* Na2PtH6 (space group Fm-3m): HSE06 computed band gap 4.61 eV
* cubic lutetium magnesium telluride Lu₂MgTe₄ (space group No. 227): r2SCAN0 computed band gap 2.32 eV
* Ti3InO (space group Pm-3m): r2SCAN computed band gap 0.00 eV
* tetragonal Al₂BeSiN₄ (space group No. 121): HSE06 computed band gap 4.69 eV
* orthorhombic strontium manganese oxide Sr₂Mn₂O₅ (space group No. 55): HSE06 computed band gap 3.27 eV
* orthorhombic cesium palladium arsenide Cs₂PdAs₂ (space group No. 63): HSE06 computed band gap 1.41 eV
* orthorhombic Sc₄SiS₃ (space group No. 65), without spin polarization: r2SCAN computed band gap 0.00 eV
* orthorhombic zirconium tin selenide ZrSn₂Se₄ (space group No. 55): HSE06 computed band gap 1.01 eV
* triclinic lithium tantalum oxide Li₇TaO₆ (space group No. 1): HSE06 computed band gap 6.19 eV
* orthorhombic indium aluminum phosphide InAl₂P₃ (space group No. 44): DD-RSH-CAM with spin-orbit coupling computed band gap 2.34 eV
* BiBO3 (space group P21/c): G0W0 with spin-orbit coupling computed band gap 4.63 eV
* ilmenite-type BiNaO₃: HSE06 computed band gap 2.65 eV; vs expt.: band gap = 2.6 eV
* tetragonal zinc indium aluminum sulfide ZnInAlS₄ (space group No. 82): HSE06 computed band gap 3.29 eV
* trigonal Bi₃Te₂Se (space group No. 164): HSE06 computed band gap 0.00 eV
* antifluorite Rb₂O (space group No. 225): HSE06 computed band gap 2.69 eV
* tetragonal Y₂O₂Te (space group No. 139): r2SCAN+rVV10 computed band gap 1.43 eV
* Mg2SeS (space group P-4m2): GW (G₀W₀@HSE06) computed band gap 5.05 eV
* rhombohedral scandium indium sulfide ScIn₃S₆ (space group No. 146): HSE06 computed band gap 2.38 eV
* Cr2IrB2 (space group Pnnm): r2SCAN computed band gap 0.00 eV
* anti-Ruddlesden-Popper Ba4Sb2O (space group I4/mmm): HSE06 computed band gap 1.16 eV
* triclinic NaKS₂O₇ (space group No. 2): HSE06 computed band gap 7.63 eV
* Na2AuBi (space group Cmcm): HSE06 computed band gap 0.65 eV
* rhombohedral LuScB₂O₆ (space group No. 148): GW (G₀W₀@r2SCAN) computed band gap 8.03 eV
* Mn2TiSe4 (space group Cm): r2SCAN computed band gap 0.00 eV